Computed values

A W atom (bonded to O and 4 Cl, and to O of the surface) of intact adsorbed WOCl4 on amorphous Al2O3 with 7.2 OH per nm² (coverage 0.90 per nm²) was studied in r2SCAN+rVV10 (remark: one small patch, and a learned potential made the glass; the surface is metastable, as it has a lower form; a bond of the surface opens), where its W–O bond length equals 1.68 Å, its minimum W–Cl bond length equals 2.30 Å, its maximum bond distance r_max(W–Cl) equals 2.35 Å, its r(W_ads–O_surf) equals 2.22 Å and its z − z(top heavy atom of the adsorbate-free surface) equals 1.3 Å.